Q: What does RPBE + transition-state theory with a kT/h prefactor give for an N dangling bond (backed by three Ga) near the interface of Al2O3 on GaN(0001) (1.1 Å into the GaN from interface 2, the N face, (000-1), of GaN against Al2O3, total charge 0, reaction: N-H + H′2 → N-H′ + HH′) (remark: one path at one site in one model; not checked against measurements)?
A: The log10 of the forward rate constant (s⁻¹) from the ZPE-corrected barrier at 125 °C is -6.8, the log10 of the forward rate constant (s⁻¹) from the ZPE-corrected barrier at 400 °C is 1.5, the decadic logarithm of the ZPVE-corrected rate constant of the reverse reaction in s⁻¹ at 125 °C is -6.8 and the decadic logarithm of the ZPVE-corrected rate constant of the reverse reaction in s⁻¹ at 400 °C is 1.5.

Q: What does r2SCAN on r2SCAN+rVV10 geometries give for a slab model of the orthorhombic Pca21 HfO2 (011) surface (free-standing, 8 cation layers) (polar axis c, 1×2 cell, with 3 × (F⁻ added on the positive face and O replaced by F on the negative face) per 74 Å² cell) (remark: not checked against measurements)?
A: The E(parent bulk) − E(monoclinic P21/c bulk) is 61.7 meV per cation.

Task: estimate the PBEsol result for Al4Ca (I4/mmm, No. 139) (r2SCAN structure).
Answer: mean Fermi velocity v_F 8.00 ×10⁵ m/s

Task: estimate the optB88-vdW//rev-vdW-DF2 result for breakdown of CNH already adsorbed on Al-terminated Al3Ti(110) into NH* and adsorbed C (remark: not checked against measurements).
Answer: reaction energy with each species adsorbed separately -1.02 eV